Simulation summary

| Crystal | Space group | Case | Functional | Remark | Calculated E_gap [eV] |
|---|---|---|---|---|---|
| CaZrO3 | #167 | - | r²SCANh | - | 5.36 |
| FeCo3Al2 | #123 | +1% strain applied along the [001] axis | PBEsol+SOC | - | 0.00 |
| Be2Zn3S3Te2 | #160 | - | B3LYP | - | 1.89 |
| C18H12As4 | #2 | - | HSE06+D3(BJ) | doubtful: the cells may differ in a second way, such as a distortion that only some of them made, so their differences needn't come from the stated change | 1.77 |
| Pb3Zn2S2Te3 | #44 | - | DFT-HSE06 | - | 0.58 |
| NbFe2Al | #123 | - | DFT-PBEsol | - | 0.00 |
| Li2Ba7Pb2P12O40 | #2 | - | r²SCAN+rVV10 | - | 5.27 |
| La3Y2ScO9 | #156 | - | DFT-HSE06 | - | 4.78 |
| SiBi4Te7 | #164 | +0.75% (0001) biaxial strain | SCAN | - | 0.49 |
| Cr3W2 | #12 | - | DFT-HSE06 | - | 0.00 |
| Cd3HgZn4Se8 | R3m | at 3 GPa | DFT-r2SCAN | - | 0.70 |
| Cr6RuPd | Pm-3 | - | DFT-r2SCAN | - | 0.00 |
| C8H6CrS4 | #2 | - | DD-RSH-CAM | - | 3.69 |
| Pb6SSeTe4 | #8 | -2% (100) biaxial strain | PBE0 | - | 1.50 |
| TlCu2BiCl6 | #148 | - | WC | - | 1.90 |
| V3MoCo3Al | #187 | - | vdW-DF-C09 | - | 0.00 |